Calculated properties

With GW (G0W0@r2SCAN), we obtain for Zn3BeS4 [I-42m] (start: r²SCAN) a calculated electronic band gap of 4.34 eV. With DFT (r2SCAN), we obtain for cubic perovskite BaNbO3 a mass density of 6.70 g/cc, a signed distance to the hull of all other phases (positive above) of -21 meV/atom and a cohesive energy (E_coh) of 6.51 eV atom⁻¹. Calculations on Ba7ZnTa32O88 [P312] with DFT (r2SCAN) yield an E_form of -3.15 eV atom⁻¹. With DFT (r2SCAN), we obtain for the Ac2InTe (2 1 0) surface [P4/mmm] an E_surf of 0.66 J/m^2. With HSEsol, we obtain for SrBi2O6 [P-31m] a calculated electronic band gap of 3.01 eV. In experiments on it, the optical gap is 2.0 eV (diffuse reflectance). With DFT (r2SCAN), we obtain for an interstitial P atom (P_i) in Mo3Zn2N [P4132] (remark: with the framework broken) a binding energy of a single interstitial P atom of -3.44 eV. Calculations on Mg3Al9O15N [Pm] with derived from HSE06, and from the study of self-trapping (r2SCAN, with the carrier's self-interaction removed), with any spin-orbit correction yield a calculated band gap (including any spin-orbit correction) minus the self-trapped hole level depth of 3.40 eV. Calculations on AgZn2Al [R-3m] with DFT (r2SCAN) yield an E_form of 0.00 eV atom⁻¹. With r2SCAN+rVV10, we obtain for TbBr [R-3m] a mass density of 6.55 g/cc and a signed distance to the hull of all other phases (positive above) of 13 meV/atom. With B3LYP, we obtain for La7Ag8InO16 [R-3m] a volume of 19.5 Å^3/atom. With DFT (r2SCAN), we obtain for Cu14ZnIn [P4/mmm] a bulk modulus of 150 GPa. Calculations on Ca4Bi2O9 [P-3c1] with DFT (r2SCAN) yield a modulus of rigidity of 50 GPa and a modulus of elasticity of 131 GPa.